First-principles data

Compound & Space group & Method & Bulk modulus B [GPa] & experiment \\
\hline
LaRu$_2$Si$_2$ & #139 & DFT (PBEsol) & 137 & - \\
TaNiAs & #62 & DFT-LDA & 231 & - \\
Ca$_2$GaGe & #38 & r2SCAN meta-GGA & 47 & - \\
chalcopyrite CuAlS$_2$ & #122 & DFT-LDA & 99 & bulk modulus = 94 GPa (chalcopyrite) \\
CsFeSiO$_4$ & #33 & r2SCAN meta-GGA & 44 & - \\
ScAg$_2$Al & #225 & r2SCAN meta-GGA & 105 & - \\
Ca$_2$AuIn & #123 & r2SCAN meta-GGA & 46 & - \\
Bi$_4$ZnO$_9$ & #13 & r2SCAN meta-GGA & 87 & - \\
Pt$_3$Cd$_2$In$_2$ & #166 & r2SCAN meta-GGA & 129 & - \\
LaNi$_4$Zn$_8$ & #139 & r2SCAN meta-GGA & 117 & - \\
Ba$_3$PtO$_4$ & #139 & r2SCAN meta-GGA & 92 & - \\
BaLaSn & #139 & r2SCAN meta-GGA & 30 & - \\
Sb8Te3 & R-3m & r²SCAN+D4 & 33 & - \\
As$_2$OS$_2$ & #2 & r²SCAN+D4 & 19 & - \\
Hg$_4$ZnSe$_5$ & #160 & r2SCAN meta-GGA & 52 & - \\
Ho2Rh3Sn5 & Cmc21 & r2SCAN meta-GGA & 112 & - \\
NaScSi$_2$O$_6$ & #15 & r2SCAN meta-GGA & 112 & - \\
beta-CoAl & - & r²SCAN+rVV10 & 181 & bulk modulus = 162 GPa (CsCl type) \\
Ir$_2$SnSi & #59 & r2SCAN meta-GGA & 195 & - \\
HfZr$_2$N$_4$ & #62 & r²SCAN+rVV10 & 218 & - \\
Li2Er2B2SeO10 & P21/c & r2SCAN meta-GGA & 97 & - \\
Sc$_3$AlO$_6$ & #148 & r²SCAN+rVV10 & 197 & - \\
orthorhombic CaMoO$_3$ & - & r²SCAN+U+rVV10 & 183 & - \\
PrPd₂Sn₄ & Cmcm & r²SCAN+rVV10 & 90 & - \\
Gd$_3$FeO$_6$ & #36 & r2SCAN meta-GGA & 143 & - \\
CaTi$_2$S$_4$ & #2 & r2SCAN meta-GGA & 63 & - \\
YBi$_3$O$_6$ & #206 & r2SCAN meta-GGA & 129 & - \\
AgGaSnSe$_4$ & #82 & r²SCAN+rVV10 & 35 & - \\
Hf$_2$N & #58 & r2SCAN meta-GGA & 199 & - \\
CuPdSbS3 & P212121 & r2SCAN meta-GGA & 55 & - \\
YTiSbO6 & P312 & r2SCAN meta-GGA & 162 & - \\
BiSbSeBr & #166 & r²SCAN+rVV10 & 24 & - \\